Simulation summary

We ran DFT-r2SCAN on an O atom (bonded to 1 In and 3 Zn; 2.98 Å from the defect) at an O vacancy (charge 0; the missing O was bonded to 1 In, 1 Ga and 1 Zn; nearest metals In at 1.7 Å, Zn at 2.0 Å, Ga at 2.1 Å, Zn at 2.8 Å and Ga at 3.1 Å) in non-crystalline InGaZnO₄ formed by cooling at 3 kelvin per picosecond (remark: such values missed their lab check; a learned potential made the glass; it may ionize in a larger cell) and found that its nuclear quadrupole coupling constant C_Q of ¹⁷O is -3.60 MHz and its EFG asymmetry parameter η is 0.54.